Relaxed structures from a DFT study of these cases:
- an α-In2Se3-type monolayer of In2S3 in its polar form; the polar form is taken with its fourfold metal below and sixfold above
- an α-In2Se3-type monolayer of In2S3 at the transition state of uniform polarization reversal; the polar form is taken with its fourfold metal below and sixfold above

They can include metastable forms, forms that only their symmetry keeps from distorting, and reference structures, such as a clean host or a free molecule. Many lattices were held, and may come from another functional.

A free-standing sheet (2 In and 3 S atoms), relaxed in r2SCAN+rVV10:
5
Lattice="3.3512 -1.9348 0 3.3512 1.9348 0 0 0 21" pbc="T T F"
S 5.442 -0.021 7.499
In 0.967 -0.055 8.685
S 2.831 0.171 10.5
In 5.446 -0.036 12.315
S 0.952 -0.059 13.501

A free-standing sheet (2 In and 3 S atoms), relaxed in r2SCAN+rVV10 while held at one point of the path of reversal:
5
Lattice="3.3512 -1.9348 0 3.3512 1.9348 0 0 0 21" pbc="T T F"
S 5.443 -0.02 7.504
In 0.967 -0.056 8.69
S 2.832 0.172 10.505
In 5.446 -0.037 12.32
S 0.952 -0.059 13.505

A free-standing sheet (2 In and 3 S atoms), relaxed in PBEsol:
5
Lattice="3.3435 -1.9304 0 3.3435 1.9304 0 0 0 21" pbc="T T F"
S 5.425 -0.029 7.51
In 0.959 -0.064 8.701
S 2.827 0.169 10.5
In 5.438 -0.026 12.299
S 0.954 -0.051 13.49

A free-standing sheet (2 In and 3 S atoms), relaxed in PBEsol while held at one point of the path of reversal:
5
Lattice="3.3435 -1.9304 0 3.3435 1.9304 0 0 0 21" pbc="T T F"
S 5.424 -0.03 7.515
In 0.958 -0.066 8.706
S 2.828 0.17 10.504
In 5.439 -0.025 12.303
S 0.955 -0.049 13.494

A free-standing sheet (2 In and 3 S atoms), relaxed in LDA:
5
Lattice="3.3128 -1.9126 0 3.3128 1.9126 0 0 0 21" pbc="T T F"
S 5.368 -0.032 7.533
In 0.944 -0.063 8.721
S 2.818 0.158 10.5
In 5.385 -0.021 12.279
S 0.944 -0.042 13.467

A free-standing sheet (2 In and 3 S atoms), relaxed in LDA while held at one point of the path of reversal:
5
Lattice="3.3128 -1.9126 0 3.3128 1.9126 0 0 0 21" pbc="T T F"
S 5.367 -0.035 7.538
In 0.942 -0.068 8.726
S 2.82 0.163 10.504
In 5.385 -0.019 12.284
S 0.945 -0.041 13.472
